r2SCAN+rVV10 predicts that EtOH adsorbed on bare monoclinic ZrO2(001) (associative (non-dissociative) adsorption at 0.93 nm⁻²) (remark: the surface is metastable, as it has a lower form; at best metastable, as a reacted form is lower in r2SCAN+rVV10) has a shortest O-Zr bond length between adsorbate and surface of 2.35 Å, a shortest H-bond length, O-H···O, measured from the adsorbate's H to the acceptor O of 1.72 Å, a maximum change in O–H bond length upon adsorption of 0.042 Å, a maximum change in C–O bond length upon adsorption of 0.035 Å and a maximum change in C–H bond length upon adsorption of -0.012 Å. rev-vdW-DF2 gives OH/ZrN(100), clean surface (associative (non-dissociative) adsorption at 0.73 nm⁻²) (remark: the program warned about an electronic state) a shortest O-Zr bond length between adsorbate and surface of 1.99 Å.